Calculated properties

| compound | space group | case | theory | result |
|---|---|---|---|---|
| monoclinic intermetallic TaWRu4Ag2 | C2/m, No. 12 | - | PBEsol | minimum optical phonon frequency ω_min at the Γ point (imaginary modes negative) -44.18 cm⁻¹ |
| rhombohedral InGa4AsBi4 | R3m, No. 160 | - | r2SCAN | density ρ 6.902 g/cm3; mean nearest-neighbor separation 2.686 Å; cell parameter a 4.453 Å; c-axis length 54.84 Å; average distance from the Bi site to its 4 nearest neighbors 2.768 Å |
| monoclinic SnGeSi | C2/m, No. 12 | -0.8% biaxial strain in the (100) plane | GFN1-xTB (tight binding) | minimum optical phonon frequency ω_min at the Γ point (imaginary modes negative) 47.52 cm⁻¹ |
| hexagonal niobium zinc gallium carbide Nb4ZnGaC2 | P-6m2, No. 187 | - | r2SCAN | DOS within ~0.2 eV of EF 0.392 states/eV per atom |